Simulation summary

r²SCAN+rVV10 gives acetic acid adsorbed on bare amorphous HfO2 (molecularly adsorbed at 0.84 per nm²) (remark: one small patch, and a learned potential made the glass; at best metastable, as a reacted form is lower in r2SCAN+rVV10) a shortest adsorbate–surface O–Hf distance of 2.18 Å, a shortest O-H···O hydrogen bond length, from the adsorbate's H to the acceptor of 1.54 Å, a largest O-H bond length change upon adsorption of 0.063 Å, a largest C-O bond length change upon adsorption of -0.046 Å and a largest C-C bond length change upon adsorption of -0.017 Å.